Simulation summary

HSE06 hybrid DFT run on InGaSeS2 in P-3m1, #164 finished: calculated band gap = 1.93 eV
r2SCAN meta-GGA run on Gd3Y5O12 in P1, #1 finished: density = 6.04 g/cm³, energy above competing phases = 1 meV/atom, cohesive energy = 7.15 eV/atom